low-density amorphous InGaZnO4 (5.53 g/cm³), Ga atom (bonded to 4 O; 3.94 Å from the defect) at an O vacancy holding two H (charge 0; as two H on metals; the missing O was bonded to 4 In; nearest metals In at 2.1 Å, In at 2.3 Å, In at 2.3 Å, In at 2.5 Å and Zn at 3.5 Å); HSE06 on r2SCAN geometries (remark: such values missed their lab check; a learned potential made the glass; the structure isn't a minimum in HSE06); quadrupole coupling C_Q of ⁷¹Ga -12.4 MHz